Calculations on an O atom (neighbours Zn at 2.07 Å (which has 4 O), In at 2.13 Å (5 O), In at 2.17 Å (6 O), In at 2.18 Å (6 O)) in amorphous mixed oxide of indium, gallium and zinc in the atomic proportions 5:1:3 (no defects, quench #4, broadening = 1 eV, energy calibrated to expt. ZnO peak) with LAK with a full core hole on r2SCAN geometries (remark: such values missed their lab check; a learned potential made the glass) yield a X-ray absorption onset E_onset at the O K edge (0.25 Mb criterion) of 531.65 eV, a centroid energy of the O K-edge absorption spectrum between 528 and 548 eV of 538.22 eV, a photon energy of the 1st of 2 absorption maxima at the oxygen K edge of 533.6 eV and an energy of the 2nd of 2 peaks in the O K-edge XANES of 539.0 eV.
With HSE06, we obtain for substitutional Hf on the Mo site next to S vacancy in freestanding 2H-MoS2 monolayer (remark: such sites, shapes and spins missed their lab check) a shortest Hf–S interatomic distance at charge +1 of 2.44 Å, a Bader (QTAIM) charge of the Hf atom, q = +1 of 1.95 e, a shortest Hf–S interatomic distance at charge 0 of 2.44 Å, a Bader (QTAIM) charge of the Hf atom, q = 0 of 1.92 e, a total spin magnetization for charge state -1 of 1 μB and a shortest Hf–S interatomic distance at charge -1 of 2.46 Å.
Calculations on one N atom replacing one O atom in a-InGaZnO4 at a reduced density of 4.75 g/cm³ (net charge 0, bond distances: N-Ga 1.88 Å, N-In 2.19/2.20 Å) with r²SCAN (remark: a learned potential made the glass) yield a Bader charge on that N atom of -1.14 e.
With LC-ωPBE-D3(BJ)/SMD//B3LYP-D4, we obtain for the aqueous oxidation of the Si-H bond of SiH(SiH3)2-H (a cluster model of silicon) by H2O2 with HF (one-step oxidation mechanism, with 3 additional explicit waters, etchant as a preformed complex at 1 M) (remark: this method missed its lab check; the change with temperature is unreliable; B3LYP-D4 and ωB97M-V disagree, so the saddle may be misplaced) a per-bond log10 TST rate (rate in s⁻¹) for 1 M preassociated etchant at T = 80 °C of -16.1.